| crystal | symmetry | system | method | remark | result |
|---|---|---|---|---|---|
| a-InZnO (In:Zn = 1:2) | - | In atom (neighbours O at 2.10, 2.11, 2.17, 2.19 and 2.20 Å; nearest metal Zn at 2.90 Å; 5.07 Å from the defect) at an O vacancy (charge +1; the missing O was bonded to 1 In and 3 Zn; nearest metals Zn at 1.9 Å, Zn at 2.5 Å, In at 2.5 Å, Zn at 2.7 Å and Zn at 3.0 Å) | HSE06 on r2SCAN geometries | a learned potential made the glass; this form is never the stable one in HSE06 | local s spin magnetization inside the PAW sphere 0.001 electrons; atomic p spin population (PAW sphere) 0.001 electrons; d spin density integrated over the atom's PAW sphere 0.001 electrons |
| gas-phase reaction SeH(CF3) → Se + CHF3 | - | - | CCSD(T)//ωB97M-V | not checked against measurements; the products need a change of spin | enthalpy of activation, ΔH‡, at T = 298 K for one step 260.9 kJ/mol |
| Mo5As4 | I4/m | r2SCAN structure | LAK + Boltzmann transport with a constant relaxation time | the same calculation in r2SCAN missed its lab check on Hall coefficients for a constant mean free path; a component's sign depends on the scattering that is assumed; so anisotropic that a polycrystal's value can lie far from the mean | weak-field ordinary Hall coefficient at 295 K with the magnetic field along the a axis -4.25 ×10⁻¹⁰ m³/C; normal Hall coefficient at 295 K in a weak magnetic field parallel to c (negative for n-type conduction) -0.055 ×10⁻¹⁰ m³/C; ordinary Hall effect (OHE) coefficient averaged over orientations at 295 K (weak field, negative for electrons) -2.85 ×10⁻¹⁰ m³/C |
| the gas-phase dissociative ionization e⁻ + GaMe(OSiMe3) → Ga(OSiMe3)⁺ + CH3 + 2 e⁻ | - | - | B2GP-PLYP-D3(BJ)//ωB97X-D3(BJ) | not checked against measurements | thermodynamic threshold energy at 0 K 9.56 eV |
| an isolated pair of neutral Be and Pt atoms | - | lowest electronic state found, relative to the separate atoms | scalar-relativistic ωB97M-V | not checked against measurements | E_int at R = 0.15 Å 9052.8 eV; E_int at R = 0.2 Å 4996.4 eV; E_int at R = 0.25 Å 3060.3 eV; E_int at R = 0.3 Å 2010.5 eV; E_int at R = 0.35 Å 1371.1 eV; E_int at R = 0.4 Å 957.4 eV |
| aluminium nitride | - | N on the Al site (N_Al), q = 0, point group Cs | PBEsol at r2SCAN's lattice | - | average N–N bond length over 3 bonds to the defect N 1.535 Å |
| Hf site occupied by Al in a stack of amorphous HfO2 between two W(110) contacts with an extra 6.2 O per nm² | - | site in the amorphous HfO2 film with 7 O bonds, 3.1 Å from the electrode's outermost plane at interface 1, 8.8×10¹³ cm⁻² | DFT (r2SCAN) | one site in one model; includes a wider rearrangement of the stack; only its sign was checked against measurements | change in electron barrier height, ΔΦB,n (positive = higher EWF) 0.15 eV |
| clean Si(001)-2×1 | - | gain peak (mostly the antisymmetric Si-H stretch of SiH3 bonded to Si) in the infrared difference spectrum (after less before, reacting groups only, field normal to the surface, 20 cm-1 line width) of the step Si2H6(g) → Si2H5* + H* (at the two atoms of one dimer (bare Si and bare C)), 2.4 nm² cell | r2SCAN+rVV10 | the product may have lower forms | harm. freq. 2214 cm-1 |
| gas-phase reaction Ru(C2H5)Cp(CO)2 + Si(OH)(NH2)3 → Ru(OSi(NH2)3)Cp(CO)2 + C2H6 | - | second reactant: a molecular model of a silanol on nitride; surface modeled: silicon nitride | PBE0-D3(BJ)//ωB97X-D3(BJ) | not checked against measurements | heat of reaction ΔH at 298 K 6.1 kJ/mol |
| amorphous InGaZnO4 (cooled at 3 K/ps) | - | O atom (bonded to 2 In and 2 Ga at 1.85 to 2.39 Å), defect-free, quenched sample 3 | DFT (r2SCAN) | such values missed their lab check; a learned potential made the glass; the sign means little, as η is near 1 | C_Q(¹⁷O) -3.17 MHz; quadrupolar asymmetry 1 |
| one Mo atom on free-standing pristine monolayer 1H-MoS2 | - | where it lands, in a periodic sheet of 81 atoms | r2SCAN+rVV10 | - | absolute HOMO level on the vacuum scale, atom side -4.73 eV; LUMO energy referenced to vacuum at the atom-bearing face -4.09 eV |
| near-interface As vacancy at Al2O3 on cation-terminated In0.5Ga0.5As(001) | - | cation-terminated In0.5Ga0.5As(001)/Al2O3, lower face, interface 2, 1.9 Å inside the In0.5Ga0.5As, 2 Ga + 2 In site coordination | hybrid DFT (HSE06) | one site in one model; shallow levels aren't counted; includes a wider rearrangement of the stack; the defect moves or rebonds away from this site | stable charge state q at EF = EV (In0.5Ga0.5As) 3 e; thermodynamically stable charge state at EF = E_CBM in In0.5Ga0.5As 1 e |
| a shorted capacitor of polar (Pca21) Hf0.5Zr0.5O2 (001) on Ti-ended TiN(111) and under W(110) | - | 8 cation planes thick, ordered alloy, rock-salt TiN and bcc W strained to fit the film, abrupt single-domain model, polarization counted from cubic fluorite | r2SCAN+rVV10 | not checked against measurements | up-minus-down polarization difference in n-type SBH, averaged over both electrodes 0.59 eV; energy difference between polarization states (up minus down) -0.83 J/m²; top electrode (TE) bias at which neither polarisation direction is energetically favoured (first-order approximation) 0.77 V |
| the gas-phase dissociation PtF5 → PtF4 + F | - | - | r2SCAN-D4//ωB97X-D3(BJ) | not checked against measurements | energy required to break the bond at T = 0 K 1.58 eV |
| hydroxylated m-ZrO2(-111) slab carrying 4.5 bridging OH per nm² | - | reaction [C4H10O3P]H* + Hf(NMe2)4 → [C4H10O3P]Hf(NMe2)3* + HNMe2 (Hf(NMe2)4 = tetrakis(dimethylamido)hafnium) at a full inhibitor layer of butylphosphonic acid (bound by BuPO3H2 + OH* → PC4H10O3* + H2O; 4.5 per nm²), less one molecule per cell,, 1.33 nm² periodic slab, gas held at 10 Pa | transition-state theory on optB88-vdW//r2SCAN+rVV10 | not checked against measurements; from a constrained structure, not a true saddle; the reference layer relaxed to a lower form; the top may be a constrained point on the way into the layer; with estimated vibrations | Arrhenius parameter Ea for the rate constant from the adsorbed state at 250 °C 0.08 eV; log10 of the first-order rate constant for reaction of the adsorbed species, in s⁻¹, at 250 °C 6.3; log10 of the reaction probability at 250 °C -2.8 |
| splitting of chemisorbed or physisorbed Si(CH3)(CHCH2) into SiCH3* + CH2CH* on aluminum-terminated θ-CuAl2(001) | - | - | RPBE//rev-vdW-DF2 | - | activation energy from the adsorbed reactant 1.05 eV |
| In-Ga-Zn oxide (amorphous, 5:1:3 metal atomic ratio) | - | In atom (with a share of the trapped electrons; neighbours O at 2.12, 2.21, 2.22, 2.23 and 2.23 Å; nearest metal Zn at 2.91 Å; 2.06 Å from the defect) at an O vacancy (charge 0; the missing O was bonded to 2 In and 1 Zn; nearest metals In at 1.4 Å, In at 2.1 Å, Zn at 2.2 Å, In at 3.2 Å and Zn at 3.3 Å) | DFT (r2SCAN) | not checked against measurements; a learned potential made the glass; with the core hole its sign may differ | In 1s binding energy shift in the initial-state approximation, relative to the In mean in the pristine film 0.21 eV; change in the atom's initial-state In 1s binding energy on introducing the defect 0.46 eV |
| interstitial H in amorphous In-Ga-Zn oxide (In:Ga:Zn = 3:2:1) | - | 174-atom sample no. 2 | HSE06 (relaxed in HSE06) | a learned potential made the glass; the activation energy is too high, to judge by measurements | Em (long-range, from the deepest site), q = +1 1.09 eV |
| amorphous HfO2 film surface with an areal OH density of 6.7/nm² | - | (cyclopentadienyl)tris(dimethylamido)hafnium adsorbed on a full inhibitor layer of butyltrihydroxysilane (bound by Si(nBu)(OH)3 + OH* → SiC4H11O3* + H2O; 4.2 per nm²), less one molecule per cell,, 1.19 nm² surface unit cell | transition-state theory on r2SCAN+rVV10 | not checked against measurements; one patch of a glass that a learned potential made; the reference layer relaxed to a lower form; with estimated vibrations | activation energy of non-dissociative desorption at 250 °C (Arrhenius) 0.82 eV; log10(ν_des / s⁻¹) for desorption of the intact molecule at 250 °C 19.1; common logarithm of k_des in s⁻¹ for the molecularly adsorbed species leaving intact at 150 °C 9.3; common logarithm of k_des in s⁻¹ for the molecularly adsorbed species leaving intact at 250 °C 11.2; common logarithm of k_des in s⁻¹ for the molecularly adsorbed species leaving intact at 350 °C 12.5 |
| alpha-quartz silicon dioxide | No. 154 | F-F pair (F_O–F_O), lowest-energy structure taken separately for each charge | DD-r2SCAN | the pair may not be bound; its two charges lie on unlike sites or axes; not checked against measurements | (2-/0) level relative to the valence band maximum 9.04 eV; pressure coefficient of the energy separation from the VBM up to the (0/-2) level -42 meV/GPa; d[EC − ε(0/-2)]/dP 171 meV/GPa |
| (0001)-oriented β-Si3N4 covered by NH2 and NH species at respective areal densities of 6.0 and 6.0 per nm² | - | etch step (*N)2(*NH)Ge(NH2) + HF(g) + H2O(g) → (*N)2(*NH)GeF + H2O(g) + NH3(g) (HF replacing NH2, with H2O as the proton's relay; Ge in place of the reacting Si atom), 1.50 nm² supercell | r2SCAN+rVV10 | - | computed HOMO–LUMO gap of the thin slab before the step, including surface states 3.70 eV; computed thin-slab E_gap incl. surface states after reaction and desorption of any volatile product 3.89 eV |
| free-standing (001) slab of polar orthorhombic (Pca21) Hf0.5Zr0.5O2 with 2 cation layers | - | polar axis along c, alternating Hf/Zr layers, substitution of 2 F for one O, 2 per face per 26 Å² cell, face polarity labels taken from the as-cut slab | r2SCAN+rVV10 | not checked against measurements; the film left that phase as it relaxed, and what it became depends on the search | avg. cation Bader charge, cation layer no. 1 from positive polar face 2.77 e; avg. cation Bader charge, cation layer no. 2 from positive polar face 2.77 e |
| the reaction H2* → 2 H* on Mo(110) precovered with 7.1 CO per nm² | - | 1.12 nm² cell | harmonic transition-state theory on r2SCAN+rVV10//rev-vdW-DF2 | the same calculation in rev-vdW-DF2 missed its lab check on clean surfaces' barriers | log10 of the forward rate coefficient in s⁻¹ at 200 °C 12.3; log10 of the forward rate coefficient in s⁻¹ at 300 °C 12.4; log10 of the forward rate coefficient in s⁻¹ at 400 °C 12.5; log10 of the reverse rate coefficient in s⁻¹ per surface site at 300 °C, for unit coverages of the reacting species 4.3; log10 of the reactive sticking coefficient at 300 °C, neglecting site blocking by the layer -0.2 |
| reaction Ni(CH2CHCH2)(Cp)* + H* → Ni(CH2CHCH2)* + CpH* on Al/Ni-terminated NiAl(110) | - | - | optB88-vdW//rev-vdW-DF2 | the same calculation in rev-vdW-DF2 missed its lab check; the path may rise further; only an estimate, as no saddle converged | reaction barrier referenced to the separately adsorbed reactants 1.87 eV |
| RuO4 on clean α-Al2O3(0001) | - | undissociated, 0.73 molecules/nm² | HSE06-D3//r2SCAN+rVV10 | not checked against measurements; the gap nearly closes, so it's sensitive to the cell and method | adsorbate binding energy Eb (more negative = stronger binding) -0.92 eV |
| tetragonal zirconium orthosilicate | No. 141 | P on the Si site (P_Si), lowest-energy structure taken separately for each charge | hybrid DFT (HSE06) | not checked against measurements | trace of the relaxation volume tensor for q = +1, EF at the VBM -1.6 Å^3; relaxation volume in charge state +1 with the Fermi level at the conduction band minimum 2.8 Å^3; change in formation energy per unit tensile biaxial strain in the (001) plane for charge state +1 with the Fermi level at the valence band maximum -6 meV/%; strain sensitivity of the charged-state formation energy at the VBM, q = +1, uniaxial tensile stress along [100], signed per unit tensile strain -3 meV/% |
| H adatom on Ir(111) precovered with 3.9 CH per nm² | - | 1.03 nm² surface supercell | rev-vdW-DF2 | - | q_ads (Bader) -0.07 e; Δφ on adsorption 0.00 eV; top harmonic vibrational frequency of the adsorbed species 2108 cm-1 |
| gaseous MnCp2 | - | name: bis(cyclopentadienyl)manganese | ωB97X-D3(BJ) | a ground state's spin is unsure | zero-point vibrational energy 4.636 eV |
| amorphous Si2N2O substrate exposing 1.7 NH2, 3.4 OH and 3.4 NH sites per square nanometer | - | reaction O-H* + MoO2Cl2 → O-MoO2Cl* + HCl at a full inhibitor layer of (dimethylamino)trimethylsilane (bound by SiMe3(NMe2) + H* → SiC3H9* + C2H7N; 2.5 per nm²), less one molecule per cell,, 1.18 nm² surface unit cell | optB88-vdW//r2SCAN+rVV10 | not checked against measurements; its edge-sharing tetrahedra may be unusually reactive; one patch of a glass that a learned potential made; the slab has a lower form | transition-state level, with the zero of energy at the separated reactants -0.67 eV; barrier height measured from the adsorbed state 0.47 eV; overall energy change of reaction from isolated reactants to isolated products -0.39 eV |
| interstitial H in amorphous In-Ga-Zn oxide (In:Ga:Zn = 4:2:3) | - | 168-atom sample no. 4 | HSE06 (relaxed in HSE06) | a learned potential made the glass; the activation energy is too high, to judge by measurements | Em (long-range, from the deepest site), q = +1 1.74 eV |
| cleavage of hydrogen from surface-bound CNH, with CN and H both staying adsorbed, on Al3Ti(110) terminated by aluminum | - | - | rev-vdW-DF2 | not checked against measurements | reaction energy with each species adsorbed separately -0.10 eV |
| SrTiO3 (perovskite, 8 f.u. cell, 4 La in place of Sr, 4 Sc in place of Ti) | - | SG P1, 1 SQS cell, unstressed, pc axes a ≤ b ≤ c | r2SCAN+rVV10 | not checked against measurements; omits the quantum motion that keeps real SrTiO3 non-polar; includes local shifts around the defects | mean polar off-centring of titanium along the a axis 0.044 Å; average Ti polar off-centering along b 0.034 Å; average polar displacement of Ti along c 0.060 Å |